When a thin (001)-oriented layer of Al₂Cu₂Pt (t_film ≈ 13 Å, surface ∥ parent {110}_tet, Ni replacing the outermost Cu) is calculated with GGA-PBE, the E_vac − E_F is 4.19 eV.

When the (010) surface of In3Sn (space group Cm) (5.5 Å film) is calculated with GGA-PBEsol, the E_vac − E_F is 4.19 eV.

When a delafossite RhAgO₂(11-20) slab (space group R-3m) (4.7 Å thick film) is calculated with GGA-PBE, the E_vac − E_F is 4.50 eV.

When a rutile-type IrO₂(001) slab (8.0 Å thick film) is calculated with GGA-PBE, the E_vac − E_F is 5.00 eV.

When a TaAsP(100) slab (space group C2/m) (15.9 Å thick film) is calculated with LDA, the E_vac − E_F is 4.96 eV.

We ran GGA-PBE on the (001) surface of MgZn (space group C2/m) (4.6 Å film) and found that its E_vac − E_F is 3.71 eV.

We ran revPBE on a thin (010)-oriented layer of W₂RuZr₃Si₃ (t_film ≈ 12 Å, surface ∥ parent {10-10}_hex, Ti replacing the outermost Si) and found that its E_vac − E_F is 2.93 eV.

Measurements on Sb (A7, R-3m) find a work function of 4.56 eV (photoelectric). When a rhombohedral Sb(11-20) slab (4.4 Å thick film) is calculated with r²SCAN, the E_vac − E_F is 4.46 eV.

We ran r²SCAN on a NbTi₄N₅(100) slab (space group I4/m) (10.2 Å thick film) and found that its E_vac − E_F is 2.90 eV.

We ran GGA-PBE on a W₆Nb(110) slab (space group C2/m) (13.2 Å thick film) and found that its E_vac − E_F is 4.56 eV.

When a TiSi(100) slab (space group Cmmm) (7.2 Å thick film) is calculated with GGA-PBEsol, the E_vac − E_F is 3.96 eV.

When a Sn₂Si₂Ge₃C(010) slab (space group Cm) (7.8 Å thick film) is calculated with GGA-PBEsol, the E_vac − E_F is 4.27 eV.